Calculated properties

| formula | symmetry | system | theory | remark | result |
|---|---|---|---|---|---|
| orthorhombic Mn-Co-Ni compound Mn₃CoNi₄ | Cmmm, no. 65 | +1.6% biaxial strain in the (001) plane | GGA-PBE | - | V/N 12.2 Å³ per atom |
| MgSiAs2 | P3m1 | - | MACE-MPA-0 (machine-learned potential) | - | stiffness matrix element C44 12.74 GPa; Poisson's ratio νH in the Hill approximation 0.374; longitudinal wave speed cL in a polycrystal 4.261 km/s; transverse elastic wave velocity in the polycrystal 1.910 km/s; elastic Debye temperature θD 218.7 K |
| hexagonal tungsten molybdenum nitride W₂Mo₃N₅ | P6̄m2, no. 187 | +0.8% uniaxial strain along [0001] | GGA-PBE | doubtful | total density of states (TDOS) at EF 0.607 states/eV per atom; strain energy per atom 0.939 meV per atom |
| trigonal Ge₄SiSn₃ | P3m1, no. 156 | - | SevenNet-0 (machine-learned potential) | - | formation enthalpy 0.07 eV/atom |
| Pd8Ge3Si | Pmm2 | at 16 GPa | r2SCAN meta-GGA | - | density of states within about 0.4 eV of the Fermi energy 0.385 states/eV per atom |
| orthorhombic indium gallium phosphide InGa₂P₃ | Cmc2₁, no. 36 | -1% uniaxial strain along [100] | GFN1-xTB (tight binding) | - | V/N 23.3 Å³ per atom |
| Co5Cu3 | Fmm2 | -1.5% biaxial strain in the (010) plane | MEAM (force field) | - | strain energy per atom 5.337 meV per atom; direction-averaged in-plane stress σip (positive for tension) -5.118 GPa |
| rhombohedral IK₄P | R3̄m, no. 166 | - | GGA-PBEsol | - | formation enthalpy -0.68 eV/atom |